Calculated properties

| Compound | Space group | System | Functional | Remark | Result |
|---|---|---|---|---|---|
| Ag-Cu-Ga compound Ag₃Cu₃Ga₂ | Pmmm | - | optB86b-vdW | - | average DOS within approximately ±0.2 eV of the Fermi level 0.308 states/eV per atom |
| Ca-Ag-Ga compound Ca₃Ag₂Ga | P4/mmm | - | r2SCAN meta-GGA | - | average DOS within approximately ±0.2 eV of the Fermi level 0.569 states/eV per atom; Voigt–Reuss–Hill shear modulus 17.87 GPa; aggregate Young's modulus Y (VRH) 46.78 GPa; stiffness matrix element C13 31.86 GPa; stiffness matrix element C44 28.08 GPa; Hill-averaged Poisson ratio 0.309 |
| Ba-Pd-Zn compound BaPdZn₃ | Pm-3m | external pressure of 2 GPa | WC | - | average DOS within approximately ±0.2 eV of the Fermi level 0.544 states/eV per atom |
| Sc-Pd-Pt-Al compound Sc₄PdPtAl₂ | Pmm2 | - | DFT (PBEsol) | - | average DOS within approximately ±0.2 eV of the Fermi level 0.852 states/eV per atom |
| platinum palladium silicide PtPdSi₂ | P2₁/m | - | DFT-LDA | - | average DOS within approximately ±0.2 eV of the Fermi level 0.245 states/eV per atom |
| PdZn8 | I4/mmm | - | DFT-LDA | - | average DOS within approximately ±0.2 eV of the Fermi level 0.271 states/eV per atom |
| hafnium niobium germanide Hf₂Nb₂Ge₃ | C2/m | - | DFT-LDA | - | average DOS within approximately ±0.2 eV of the Fermi level 0.395 states/eV per atom |
| CuCN₂ (copper(II) cyanamide) | P6₃/mmc | - | DFT-LDA | - | average DOS within approximately ±0.2 eV of the Fermi level 0.717 states/eV per atom |
| Zr-In-Ga compound Zr₃In₂Ga | P4/mmm | -1.5% axial strain in the [100] direction | r2SCAN meta-GGA | - | average DOS within approximately ±0.2 eV of the Fermi level 0.618 states/eV per atom; E_strain 2.336 meV per atom; σ (uniaxial, tension positive) -2.252 GPa |
| In₅PBi₂Sb₂ | I-4m2 | - | N12 | - | average DOS within approximately ±0.2 eV of the Fermi level 0.061 states/eV per atom |
| lanthanum silver silicide LaAg₂Si₂ | I4/mmm | - | DFT (PBEsol) | - | average DOS within approximately ±0.2 eV of the Fermi level 0.258 states/eV per atom |
| palladium tantalum fluoride PdTaF₆ | C2/m | - | rev-vdW-DF2 | - | average DOS within approximately ±0.2 eV of the Fermi level 0.773 states/eV per atom |
| Sc₆C₂N | C2/m | at the lattice parameters of Y₆C₂N | vdW-DF3-opt2 | - | average DOS within approximately ±0.2 eV of the Fermi level 1.268 states/eV per atom |
| Ni-Pt-Bi compound NiPtBi₃ | P2₁/m | +1.5% strain along the [001] axis, no transverse cell relaxation | HSE06 hybrid DFT | - | average DOS within approximately ±0.2 eV of the Fermi level 0.407 states/eV per atom; E_strain 1.298 meV per atom; σ (uniaxial, tension positive) 1.263 GPa |
| Y-Rh-Al compound YRh₂Al₂ | I4/mmm | - | r2SCAN meta-GGA | - | average DOS within approximately ±0.2 eV of the Fermi level 0.474 states/eV per atom; Voigt–Reuss–Hill shear modulus 28.29 GPa; aggregate Young's modulus Y (VRH) 79.14 GPa; stiffness matrix element C11 153.9 GPa; stiffness matrix element C12 103.5 GPa; stiffness matrix element C13 124.5 GPa |
| tin aluminum carbide SnAl₂C | R-3m | - | HISS | - | average DOS within approximately ±0.2 eV of the Fermi level 0.227 states/eV per atom; mean carrier speed at the Fermi energy 10.89 10⁵ m/s |
| Pt5ZnSi | P4/mmm | - | r2SCAN+SOC | doubtful | average DOS within approximately ±0.2 eV of the Fermi level 0.581 states/eV per atom |
| zirconium titanium molybdenum nitride Zr₂TiMoN₄ | P2/m | - | r2SCAN meta-GGA | - | average DOS within approximately ±0.2 eV of the Fermi level 0.317 states/eV per atom |
| Ag-Cu compound AgCu₅ | R32 | at the lattice parameters of RhCu₅ | r2SCAN meta-GGA | - | average DOS within approximately ±0.2 eV of the Fermi level 0.306 states/eV per atom |
| VNbO4 | I-4m2 | - | r2SCAN meta-GGA | - | average DOS within approximately ±0.2 eV of the Fermi level 0.341 states/eV per atom; spin polarisation of the electronic states near the Fermi level 88.84 %; maximum local spin moment 1.812 μB; structural energy difference relative to the P-421m form 62.66 meV per atom |
| Fe-Pt compound Fe₅Pt₃ | C2/m | - | DFT (PBEsol) | - | average DOS within approximately ±0.2 eV of the Fermi level 0.886 states/eV per atom; spin polarisation of the electronic states near the Fermi level -47.83 %; maximum local spin moment 2.716 μB |
| Ti-Pt compound Ti₃Pt₄ | I4/mmm | - | r2SCAN meta-GGA | - | average DOS within approximately ±0.2 eV of the Fermi level 0.679 states/eV per atom; Voigt–Reuss–Hill shear modulus 67.55 GPa; aggregate Young's modulus Y (VRH) 181.2 GPa; stiffness matrix element C11 231.1 GPa; stiffness matrix element C12 180.6 GPa; stiffness matrix element C13 144.9 GPa |
| Sr4Zn | I4/mmm | +2.4% biaxial strain in the (100) plane | BEEF-vdW | - | average DOS within approximately ±0.2 eV of the Fermi level 1.121 states/eV per atom; E_strain 5.775 meV per atom; mean in-plane normal stress in the tension-positive convention 0.844 GPa |
| Nb-W-Mo compound NbWMo₂ | Fm-3m | at the lattice parameters of NbWCr₂ | HSE06 hybrid DFT | - | average DOS within approximately ±0.2 eV of the Fermi level 0.373 states/eV per atom |